First-principles data

At the harmonic transition-state theory on optB88-vdW//rev-vdW-DF2 level, the reaction Mo(C6H6)* → Mo(cyclo[CCHCHCHCHCH])* + H* on Si-terminated hexagonal MoSi2(10-11) (remark: the same calculation in rev-vdW-DF2 missed its lab check on barriers) shows a lg(k_fwd/s⁻¹) at 200 °C of -6.8, a lg(k_fwd/s⁻¹) at 300 °C of -3.3, a lg(k_fwd/s⁻¹) at 400 °C of -0.8 and a lg(k_rev/s⁻¹) at 300 °C, site-normalised, unit coverages of -0.1. At the harmonic transition-state theory on r2SCAN+rVV10//rev-vdW-DF2 level, the reaction Rh(acac)(CO)2* → Rh(CH3C(O)CHC(CH2)O)(CO)2* + H* on Rh(111) precovered with 6.4 CH3 per nm² (1.57 nm² cell, acac: acetylacetonate) (remark: the same calculation in rev-vdW-DF2 missed its lab check on clean surfaces' barriers; the barrier may be too high, as the path starts above the reactants' lowest state; the slab's lower magnetic state isn't used; may be too fast, as any rise to the separated fragments isn't counted) shows a lg(k_fwd/s⁻¹) at 200 °C of 1.7, a lg(k_fwd/s⁻¹) at 300 °C of 3.5, a lg(k_fwd/s⁻¹) at 400 °C of 4.7 and a log10 of the reactive sticking probability at 300 °C, assuming no blocking by the layer of 0.0. At the harmonic transition-state theory on rev-vdW-DF2 level, the reaction Ta(NH2)Cp(CO)* → TaCp(CO)* + NH2* on N-terminated ε-TaN(10-11) (remark: this method missed its lab check on barriers) shows a lg(k_fwd/s⁻¹) at 200 °C of 5.6, a lg(k_fwd/s⁻¹) at 300 °C of 7.0, a lg(k_fwd/s⁻¹) at 400 °C of 8.0 and a lg(k_rev/s⁻¹) at 300 °C, site-normalised, unit coverages of 0.9. At the harmonic transition-state theory on RPBE//rev-vdW-DF2 level, *CH₃CH(CH₃)N → *CH₃C(CH₃)N + *H on NiSi₂(111) (Si-terminated) shows a lg(k_fwd/s⁻¹) at 200 °C of 10.7, a lg(k_fwd/s⁻¹) at 300 °C of 11.3, a lg(k_fwd/s⁻¹) at 400 °C of 11.6 and a lg(k_rev/s⁻¹) at 300 °C, site-normalised, unit coverages of 3.3.